Formula	Symmetry	Theory	Result
TlAm2I6	P-31m	r²SCAN+rVV10	formation energy from the elements -1.3 eV atom⁻¹
orthorhombic Sc2TaRh3	Cmmm	DFT (r2SCAN)	bulk resistivity times mean free path along the axis where the product is largest 13.7 ×10⁻¹⁶ Ω m²